{"compound": "ZrNiSi", "space_group": "Imm2", "method": "r2SCAN meta-GGA", "density of states N(E) averaged over approximately EF ± 0.4 eV [states/eV per atom]": 0.544}
{"compound": "RuIr", "space_group": "Cm", "system": "ruthenium-site platinum (site 5 of 5), substituted fraction x = 1/15", "method": "DFT-LDA", "density of states N(E) averaged over approximately EF ± 0.4 eV [states/eV per atom]": 0.976}